Crystal & System & Functional & Remark & ¹⁷O quadrupolar coupling constant C_Q [MHz] & η_Q \\
\hline
am-InGaZnO4 & O atom (bonded to 1 In, 1 Ga and 1 Zn; 2.73 Å from the defect) at interstitial H (charge -1; as H on metal; nearest metals Zn at 1.6 Å, In at 2.0 Å, Zn at 2.5 Å, Zn at 2.5 Å and Ga at 3.0 Å) & r2SCAN & such values missed their lab check; a learned potential made the glass; usually not the lowest form at this charge; the sign means little, as η is near 1 & -4.59 & 0.92 \\